Computed values

[r²SCAN on HSE06 geometries] theta-Al2O3 (C2/m), Hf-vacancy pair (Hf_Al–V_Al), charge +1, spin 3/2, on the Al site with 4 O at a mean 1.77 Å and the Al site with 4 O at a mean 1.77 Å, about Cs symmetry, nucleus: O with 3 Al at 1.77 to 1.97 Å, 3.81 Å from the atom with the most spin (remark: the ground state is unsure): quadrupole coupling eQVzz/h of ¹⁷O = 0.82 MHz, net spin on the atom (in its Voronoi cell) = 0.224 electrons